Task: estimate the PBE+D3 result for a two-dimensional structure of CdCl2 (cadmium(II) chloride) (R-3m, rhombohedral) (2-layer-thick film).
Answer: E_vac − E_CBM 4.28 eV

Task: estimate the DFT-PBE result for Ga3P2As(100) surface (I-4m2, tetragonal) (7.7 Å thick film).
Answer: E_vac − E_CBM 4.10 eV

Q: What does DFT-PBE give for ordered Hf0.5Zr0.5O2(100) surface (Pmmn, orthorhombic) (5.4 Å thick film)?
A: The E_vac − E_CBM is 2.25 eV.

Task: estimate the PBE0 result for half-Heusler ScNiSb(110) surface (14.9 Å thick film).
Answer: E_vac − E_CBM 3.27 eV

Task: estimate the DFT-HSE06 result for the (010) surface of herzenbergite (tin(II) sulfide) (6.0 Å thick film).
Answer: E_vac − E_CBM 4.17 eV
Experiment gives SnS (Pnma) an electron affinity of 3.65 eV (single crystal, 300 K, XPS and IPES).

Q: What does DFT-PBEsol give for the (11-20) surface of In2GaAs3 (P3m1) (6.3 Å film)?
A: The E_vac − E_CBM is 4.63 eV.

Q: What does TPSS give for the (001) surface of SrZrO3 (Pnma) (8.6 Å film)?
A: The E_vac − E_CBM is 2.04 eV.

Q: What does HSE06@PBE give for a two-dimensional structure of BiSbSeTe2 (R3m, rhombohedral) (2-layer-thick film) (remark: doubtful)?
A: The E_vac − E_CBM is 4.24 eV.

Task: estimate the r²SCAN+rVV10 result for the (001) surface of CdO (cadmium(II) oxide) (P42/mnm, tetragonal) (5.4 Å thick film).
Answer: E_vac − E_CBM 4.92 eV

Task: estimate the PBE+D3(BJ) result for a two-dimensional structure of ordered InSe0.5S0.5 (Cm, monoclinic) (number of layers: 1) (remark: doubtful).
Answer: E_vac − E_CBM 4.50 eV

Task: estimate the HSE06@PBE result for a two-dimensional structure of GeSiO3 (R-3, rhombohedral) (2-layer-thick film).
Answer: E_vac − E_CBM 1.91 eV

Q: What does DFT (LDA) give for Zn3Si2GeN6(10-10) surface (P31m, trigonal) (9.4 Å thick film)?
A: The E_vac − E_CBM is 4.77 eV.

Q: What does DFT-PBE give for the (001) surface of BiS2 (bismuth disulfide) (C2/m, monoclinic) (13.2 Å thick film)?
A: The E_vac − E_CBM is 3.87 eV.

Task: estimate the HSE06@PBE result for the (100) surface of InCl (indium(I) chloride) (Cmcm, orthorhombic) (6.4 Å thick film).
Answer: E_vac − E_CBM 3.22 eV

Task: estimate the RPBE+U result for a sheet of Cr2ICl2Br3.
Answer: E_vac − E_CBM 4.83 eV

Q: What does DFT-PBEsol give for monoclinic GaAlO3(001) surface (C2/m, monoclinic) (16.7 Å thick film)?
A: The E_vac − E_CBM is 4.78 eV.

Q: What does DFT-PBE give for the (10-10) surface of RbMnBr3 (rubidium manganese bromide) (P63/mmc, hexagonal) (19.8 Å thick film)?
A: The E_vac − E_CBM is 3.45 eV.

Q: What does DFT-PBEsol give for ordered PbS0.5Se0.5(11-20) surface (R-3m, rhombohedral) (4.2 Å thick film)?
A: The E_vac − E_CBM is 3.18 eV.

Task: estimate the HSE06@PBE result for the (100) surface of HfSiO4 (hafnium orthosilicate) (I-4m2, tetragonal) (3.7 Å thick film).
Answer: E_vac − E_CBM 3.13 eV

Q: What does DFT-PBE give for B1 cesium chloride(001) surface (6.9 Å thick film)?
A: The E_vac − E_CBM is 1.12 eV.

Q: What does BLYP give for beta-NaFeO2-type lithium gallium sulfide(100) surface (16.4 Å thick film)?
A: The E_vac − E_CBM is 3.37 eV.

Task: estimate the r²SCAN+D3(BJ) result for a two-dimensional structure of InTe (indium monotelluride).
Answer: E_vac − E_CBM 3.88 eV

Q: What does rev-vdW-DF2 give for a sheet of ReSSe (P-1) (2 layers)?
A: The E_vac − E_CBM is 4.17 eV.

Q: What does HSE06@PBE give for scheelite-type CaZnF4(001) surface (11.2 Å thick film)?
A: The E_vac − E_CBM is 3.01 eV.

Task: estimate the DFT-PBEsol result for the (100) surface of SrLaGaO4 (I4mm) (3.8 Å film).
Answer: E_vac − E_CBM 1.81 eV

Task: estimate the DFT-PBE result for ordered ZnS0.5Se0.5(11-20) surface (R3m, rhombohedral) (5.8 Å thick film).
Answer: E_vac − E_CBM 3.60 eV

Task: estimate the HSE06@PBE result for a sheet of rhombohedral BiI3 (R-3) (3 layers).
Answer: E_vac − E_CBM 3.73 eV

Task: estimate the DFT-PBEsol result for LiSbTe2(11-20) surface (P-3m1, trigonal) (8.5 Å thick film).
Answer: E_vac − E_CBM 4.13 eV

Q: What does PBE0@PBE give for wurtzite zinc sulphide(10-10) surface (P63mc, hexagonal) (13.1 Å thick film)?
A: The E_vac − E_CBM is 2.94 eV.
When ZnS (phase not stated) is measured, the electron affinity is 4 eV.

Q: What does DFT-HSE06 give for a two-dimensional structure of PbCl2 (lead(II) chloride)?
A: The E_vac − E_CBM is 3.99 eV.

Task: estimate the HSEsol result for Pb3S2Se(010) surface (Immm, orthorhombic) (6.0 Å thick film).
Answer: E_vac − E_CBM 2.85 eV

Q: What does SCAN give for a sheet of HfSn3S6Se2?
A: The E_vac − E_CBM is 5.79 eV.